Compound & Case & Functional & Remark & Removal energy at the easiest site found, with any ligands taken from the surface [eV] \\
\hline
α-quartz SiO$_{2}$(0001) slab with 9.7 F per nm² and 1.4 adsorbed HF per nm² & removal of one surface atom as H2O(g), surface unit cell of 1.44 nm² & r2SCAN+rVV10 & not checked against measurements; a rebuilt layer, which a real surface needn't reach; an upper bound & 0.35 \\
Br-adsorbed Al(100) (θ = 0.8 Br/nm², initially adsorbate-free surface) & removal of one surface atom as AlBr(g), surface unit cell of 1.27 nm² & r2SCAN+rVV10 & not checked against measurements; an upper bound & 2.52 \\
Ge(111) bearing one H per top Ge atom, following adsorption of 1.6 H per nm² & removal of one surface atom as GeH2(g), surface unit cell of 1.25 nm² & RPBE//r2SCAN+rVV10 & not checked against measurements; a rebuilt layer, which a real surface needn't reach; an upper bound & 2.51 \\
initially bare Au(100), after adsorbing 17.8 F per nm² & removal of one surface atom as AuF(g), 1.34 nm² cell & RPBE//r2SCAN+rVV10 & not checked against measurements; a rebuilt layer, which a real surface needn't reach; an upper bound & 1.49 \\
4H-SiC(0001) surface with every top-layer Si capped by one H, after 1.0 H per nm² are exchanged for I & removal of one surface atom as SiI(g), surface unit cell of 0.98 nm² & HSE06//r2SCAN+rVV10 & not checked against measurements; an upper bound; on the hexagonally stacked one of this polytype's two terraces & 9.14 \\
bare buckled-dimer Si(100), p(2×2) cell, following sulfur adsorption to 1.7 × 10¹⁴ cm⁻² & removal of one surface atom as SiS(g), surface unit cell of 1.18 nm² & rev-vdW-DF2//r2SCAN+rVV10 & not checked against measurements; an upper bound & 4.06 \\
tetragonal SrTiO$_{3}$(001) with SrO termination, initially bare, after uptake of 9.9 HCl/nm² & removal of one surface atom as SrCl2(g), surface unit cell of 1.21 nm² & HSE06//r2SCAN+rVV10 & not checked against measurements; a rebuilt layer, which a real surface needn't reach; an upper bound & 3.00 \\
restructured amorphous Ta$_{2}$O$_{5}$ surface bearing OH groups following uptake of 6.3 HCl per nm² & removal of one surface atom as H2O(g), surface unit cell of 1.27 nm² & rev-vdW-DF2//r2SCAN+rVV10 & not checked against measurements; a rebuilt layer, which a real surface needn't reach; an upper bound; one patch of a glass that a learned potential made; the starting surface has a lower form & 0.61 \\